{"compound": "YFe3Ge2", "space_group": "C2/m", "method": "r2SCAN + spin-orbit coupling", "anisotropy field B_a [T]": 0.76}
{"compound": "BaPdPu2S4", "space_group": "Cmcm", "method": "DFT (r2SCAN)", "occupied Ba 5p band centre relative to the VBM [eV]": -13.51, "occupied Pd 4d band centre relative to the VBM [eV]": -2.47}